| formula | symmetry | system | functional | remark | result |
|---|---|---|---|---|---|
| zinc-blende GaAs | F-43m | Cr on Ga's site, net spin 2 μB at charge +1 and 3 μB at charge 0 | DD-r²SCAN | may be a broken-symmetry spin state | total mass-weighted distortion ΔQ (+1/0) 2.51 amu^½ Å; maximum ionic displacement between the +1 and 0 charge states 0.13 angstrom |
| wurtzite GaN | P63mc | Mn on Ga's site next to a vacancy of Ga, net spin 3 μB at charge -2 and 4 μB at charge -3 | HSE06 | - | total mass-weighted distortion ΔQ (-2/-3) 1.54 amu^½ Å; maximum ionic displacement between the -2 and -3 charge states 0.17 angstrom |
| beta-Ga2O3 | C2/m | vacancy–hydrogen defect pair (v_O–H_i), on the O site with 3 Ga neighbours at a mean 1.91 Å, net spin 0 μB at charge +3 and 1 μB at charge +2, in a metastable form at charge +3 | r2SCAN | it has rearranged away from the named sites; one charge is never the lowest (negative U); the pair isn't bound at some charges | total mass-weighted distortion ΔQ (+3/+2) 6.97 amu^½ Å; maximum ionic displacement between the +3 and +2 charge states 0.74 angstrom |
| wurtzite ZnO | P63mc | vacancy of Zn, net spin 3 μB at charge +1 and 2 μB at charge 0 | HSE06 | - | total mass-weighted distortion ΔQ (+1/0) 2.65 amu^½ Å; maximum ionic displacement between the +1 and 0 charge states 0.16 angstrom |
| beta-Si3N4 | - | interstitial carbon atom (C_i), net spin 0 μB at charge +4 and 1 μB at charge +3 | HSE06 | an unsure charge correction | total mass-weighted distortion ΔQ (+4/+3) 1.39 amu^½ Å; maximum ionic displacement between the +4 and +3 charge states 0.24 angstrom |
| α-quartz SiO2 | P3221 | As on Si's site next to interstitial H, net spin 1 μB at charge +1 and 0 μB at charge 0, in a metastable form at charge 0 | r2SCAN | one charge is never the lowest (negative U) | total mass-weighted distortion ΔQ (+1/0) 4.20 amu^½ Å; maximum ionic displacement between the +1 and 0 charge states 0.38 angstrom |
| 4H-SiC | P63mc | Ag on Si's site, on the hexagonal site of Si, net spin 2 μB at charge -1 and 1 μB at charge -2 | HSE06 | the spin is unsure | total mass-weighted distortion ΔQ (-1/-2) 0.75 amu^½ Å; maximum ionic displacement between the -1 and -2 charge states 0.04 angstrom |
| diamond cubic Si | Fd-3m | Sn on Si's site next to interstitial Si, net spin 1 μB at charge +1 and 0 μB at charge 0, in a metastable form at charge +1 | HSE06 | one charge is never the lowest (negative U); it has rearranged away from the named sites; the pair isn't bound at some charges | total mass-weighted distortion ΔQ (+1/0) 8.86 amu^½ Å; maximum ionic displacement between the +1 and 0 charge states 1.30 angstrom |
| InGaZnO4 | P2/m | missing indium atom (v_In), with its cations ordered, on the In site with 6 O neighbours at a mean 2.19 Å, net spin 1 μB at charge -2 and 0 μB at charge -3 | HISS | - | total mass-weighted distortion ΔQ (-2/-3) 3.15 amu^½ Å; maximum ionic displacement between the -2 and -3 charge states 0.20 angstrom |
| rock-salt MgO | - | phosphorus dopant on an oxygen site (P_O), net spin 0 μB at charge +3 and 1 μB at charge +2 | r2SCAN | it has rearranged away from the named sites; one charge is never the lowest (negative U) | total mass-weighted distortion ΔQ (+3/+2) 8.92 amu^½ Å; maximum ionic displacement between the +3 and +2 charge states 1.13 angstrom |
| hexagonal La2O3 | P-3m1 | interstitial hydrogen atom (H_i), net spin 1 μB at charge 0 and 0 μB at charge -1, in a metastable form at charge 0 | HISS | one charge is never the lowest (negative U) | total mass-weighted distortion ΔQ (0/-1) 3.43 amu^½ Å; maximum ionic displacement between the 0 and -1 charge states 0.10 angstrom |
| interstitial H near the interface of amorphous HfO2 on amorphous InGa3Zn2O8 | - | 1.4 Å into the amorphous InGa3Zn2O8 from interface 1, bonded to 1 O at charge +1, bonded to 1 In + 1 Zn at charge -1 | HSE06 | one site in one model; one charge is only metastable; the glass itself may hold the carrier; includes a wider rearrangement of the stack; this method missed its lab check; includes rebonding | mass-weighted distortion ΔQ (+1/-1) 14.7 amu^½ Å |
| monoclinic ZrO2 | - | mercury dopant on a zirconium site (Hg_Zr), net spin 0 μB at charge 0 and 1 μB at charge -1, in a metastable form at charge 0 | HISS | one charge is never the lowest (negative U) | total mass-weighted distortion ΔQ (0/-1) 4.97 amu^½ Å; maximum ionic displacement between the 0 and -1 charge states 0.37 angstrom |
| monoclinic HfO2 | P21/c | P on O's site, on the O site with 3 Hf neighbours at a mean 2.08 Å, net spin 1 μB at charge 0 and 0 μB at charge -1 | DD-r²SCAN | one charge is never the lowest (negative U) | total mass-weighted distortion ΔQ (0/-1) 2.19 amu^½ Å; maximum ionic displacement between the 0 and -1 charge states 0.16 angstrom |
| an O vacancy near the interface of HfO2/SiO2 on Si(001) | - | 3.5 Å into the amorphous HfO2 from interface 2, the first interface of SiO2 with HfO2, at a site bonded to 3 Hf | HSE06 | one site in one model; one charge is only metastable; the glass itself may hold the carrier; the defect moves or rebonds away from this site; a lower structure may be missing; this method missed its lab check; includes rebonding | mass-weighted distortion ΔQ (+2/0) 18.1 amu^½ Å |
| wurtzite AlN | P63mc | Y on Al's site next to a vacancy of Al, net spin 2 μB at charge +1 and 3 μB at charge 0, in a metastable form at charge +1 | HISS | the same atoms are lower as another defect; may be a broken-symmetry spin state; the spin is unsure | total mass-weighted distortion ΔQ (+1/0) 2.40 amu^½ Å; maximum ionic displacement between the +1 and 0 charge states 0.19 angstrom |